NbNi4 [#74] by PET-OMat-S (machine-learned potential) => mean atomic volume 12 Å3/atom
La2YRh4Sb3 [#115], neutral Y_Rh defect (site 2 of 3), relative to the pure elements, supercell of 30 atoms by r²SCAN+D3(BJ)-ATM => formation energy E_f 0.4 eV